formula	symmetry	functional	volumetric mass density [g/cm3]
La10Ga3Ge3	P-62m	r2SCAN	6.03